{"compound": "NaCl-type CaS", "system": "at a pressure of 3 GPa", "method": "PBE+D3", "calculated minimum direct band gap [eV]": 3.063, "experiment": "CaS (Fm-3m) at ambient pressure: smallest direct gap = 5.3 eV"}